Formula; Space group; System; Theory; Average distance d_avg from Pd to the 10 nearest atoms [angstrom]
TiPdAu; Cmme; superlattice period 2 + 2; PBEsol; 2.751